[DFT (PBEsol)] AlHfTaO6 (P4_2nm): electron band mass = 0.99 m_0